DFT results

With HSE06 hybrid DFT, we obtain for Pb<sub>3</sub>SnTe<sub>4</sub> (#12) a formation energy from the elements of -0.42 eV per atom. Calculations on Au<sub>5</sub>Pd (#65) with r2SCAN meta-GGA yield a formation energy from the elements of -0.07 eV per atom. With DFT (PBEsol), we obtain for Sr2IrRhIn4 (Amm2) a formation energy from the elements of -0.46 eV per atom. With optB88-vdW, we obtain for D019 SnTi<sub>3</sub> a formation energy from the elements of -0.27 eV per atom. Calculations on Ca<sub>2</sub>O<sub>4</sub>Sn (#55) with HSE06 hybrid DFT yield a formation energy from the elements of -2.53 eV per atom. Calculations on S<sub>3</sub>SeTe<sub>2</sub>Zn<sub>6</sub> (#156) with HSE06 hybrid DFT yield a formation energy from the elements of -0.78 eV per atom. With DFT (PBEsol), we obtain for Rb2V2BrCl5 (Amm2) (remark: not the ground state) a formation energy from the elements of -1.52 eV per atom. With PET-OMAD-S (machine-learned potential), we obtain for SbSc<sub>2</sub>Te (#123) a formation energy from the elements of -1.13 eV per atom. Calculations on BaAgSn (P-6m2) with DFT (PBEsol) yield a formation energy from the elements of -0.51 eV per atom. Calculations on Cd3Be3S5Te (P3m1) with WC (remark: doubtful: it includes the strain energy of another functional's geometry) yield a formation energy from the elements of -0.61 eV per atom. With r2SCAN meta-GGA, we obtain for AuK<sub>5</sub>O<sub>2</sub>Te (#123) a formation energy from the elements of -1.23 eV per atom. Calculations on Ti2PtIn (P4/mmm) with DFT (PBEsol) yield a formation energy from the elements of -0.53 eV per atom. Calculations on Ca<sub>4</sub>ScTe<sub>6</sub>Y (#12) with DFT (PBEsol) yield a formation energy from the elements of -1.51 eV per atom. Calculations on AuCuRb<sub>2</sub>Se<sub>2</sub> (#12) with SOGGA11 yield a formation energy from the elements of -0.65 eV per atom. Calculations on TiVInC (P63mc) with r2SCAN meta-GGA yield a formation energy from the elements of -0.64 eV per atom. With HSE06 hybrid DFT, we obtain for NiPdCaP2 (#119) a formation energy from the elements of -0.89 eV per atom. Calculations on Cd2HgZnS4 (P3m1) with BLYP yield a formation energy from the elements of -0.67 eV per atom. Calculations on GaInSe<sub>6</sub>Zn<sub>3</sub> (#160) with optB88-vdW (remark: doubtful: it includes the strain energy of another functional's geometry) yield a formation energy from the elements of -0.57 eV per atom. With MS0, we obtain for Ca<sub>3</sub>Hf<sub>3</sub>P<sub>4</sub>Sb<sub>2</sub> (#2) (remark: doubtful: it includes the strain energy of another functional's geometry) a formation energy from the elements of -1.06 eV per atom. When Zn3Ag (P63/mmc) is measured, the formation enthalpy is -21.8 kJ/mol (298 K). Calculations on Zn3Ag (Cmmm) with PET-OMAD-S (machine-learned potential) yield a formation energy from the elements of -0.05 eV per atom. With SCAN+rVV10, we obtain for LaO<sub>2</sub>TeY (#107) a formation energy from the elements of -3.34 eV per atom. With mBEEF, we obtain for N<sub>2</sub>Sc<sub>3</sub> (#164) a formation energy from the elements of -1.67 eV per atom. Calculations on AgCl<sub>2</sub>Cs<sub>2</sub>F<sub>4</sub>Tl (#139) with r2SCAN meta-GGA yield a formation energy from the elements of -1.99 eV per atom. Calculations on CHf<sub>4</sub>In<sub>2</sub>O (#164) with DFT (PBEsol) yield a formation energy from the elements of -1.02 eV per atom. With r²SCAN+rVV10, we obtain for CaF<sub>6</sub>InV (#149) a formation energy from the elements of -3.21 eV per atom. Calculations on AlAs<sub>2</sub>Ga<sub>5</sub>N<sub>4</sub> (#156) with DFT-LDA (remark: doubtful: it includes the strain energy of another functional's geometry) yield a formation energy from the elements of -0.41 eV per atom. Calculations on AgGa<sub>2</sub>Y<sub>3</sub> (#123) with HSE06 hybrid DFT yield a formation energy from the elements of -0.56 eV per atom. Calculations on BaBrHO (#186) with DFT-LDA yield a formation energy from the elements of -2.27 eV per atom. With TPSS, we obtain for Al<sub>4</sub>AsIn<sub>2</sub>P<sub>3</sub>Sb<sub>2</sub> (#5) (remark: doubtful: it includes the strain energy of another functional's geometry) a formation energy from the elements of -0.30 eV per atom. Calculations on Sb2SnSe5 (P1) with SCAN+rVV10 yield a formation energy from the elements of -0.18 eV per atom. With HSE06 hybrid DFT, we obtain for Al<sub>4</sub>LaRhSi<sub>2</sub> (#123) a formation energy from the elements of -0.75 eV per atom. Calculations on Ti2SnO6 (P-31m) with SevenNet-l3i5 (machine-learned potential) yield a formation energy from the elements of -2.52 eV per atom.